Computed values

r2SCAN meta-GGA predicts that Mg2Rh3Sb (space group Cmmm) has an interband ε2 averaged over 800–2500 nm of 27.
r2SCAN meta-GGA predicts that ThRuGa2 (space group P21/m) has an interband ε2 averaged over 800–2500 nm of 29.
r2SCAN meta-GGA gives CaZn4Si3 (space group P4/mmm, No. 123) an interband ε2 averaged over 800–2500 nm of 17.
r2SCAN meta-GGA gives TaRhGe (space group Pnma) an interband ε2 averaged over 800–2500 nm of 37.
r2SCAN meta-GGA gives Zr2Ir5AlB2 (space group P4/mbm) an interband ε2 averaged over 800–2500 nm of 18.
r2SCAN meta-GGA gives Sr2IrAgC (space group P4/mmm, No. 123) an interband ε2 averaged over 800–2500 nm of 10.
r2SCAN meta-GGA predicts that MoPt3 (space group P4/mmm, No. 123) has an interband ε2 averaged over 800–2500 nm of 55.
r2SCAN meta-GGA gives La2Zn2Si (space group C2/m, No. 12) an interband ε2 averaged over 800–2500 nm of 30.